DFT results

- loss of one O atom from adsorbed OSiO to the surface, forming SiO* and O*, on Si-terminated MoSi2(112) in the tetragonal phase: harmonic transition-state theory on optB88-vdW//rev-vdW-DF2 (remark: the same calculation in rev-vdW-DF2 missed its lab check on barriers; the surface itself rearranges) decadic logarithm of the forward rate coefficient in s⁻¹ at 200 °C 2.5, decadic logarithm of the forward rate coefficient in s⁻¹ at 300 °C 4.4, decadic logarithm of the forward rate coefficient in s⁻¹ at 400 °C 5.7, log10 of the reverse rate constant in s⁻¹ at 300 °C, per site at unit coverages 9.5
- scission of surface-bound CH3NCH into surface-bound CH3 and HCN on the Si/Ti termination of Ti5Si3(0001): harmonic transition-state theory on optB88-vdW//rev-vdW-DF2 (remark: the same calculation in rev-vdW-DF2 missed its lab check on barriers; the program warned about an electronic state) decadic logarithm of the forward rate coefficient in s⁻¹ at 200 °C 3.5, decadic logarithm of the forward rate coefficient in s⁻¹ at 300 °C 5.4, decadic logarithm of the forward rate coefficient in s⁻¹ at 400 °C 6.7
- gaseous imidazole, N atom (bonded to H and 2 C), isolated molecular species: r²SCAN+rVV10 N–H bond length 1.01 Å, shortest N–C bond length 1.36 Å, largest bond length d(N–C) 1.37 Å
- BF3 on Cl-terminated Si0.5Ge0.5(100)-(2×1), with one Cl per dimer atom, molecularly adsorbed at 0.82 per nm²: r²SCAN+rVV10 (remark: not checked against measurements; one random arrangement of the alloy) adsorption energy E_ads (negative = exothermic) -0.21 eV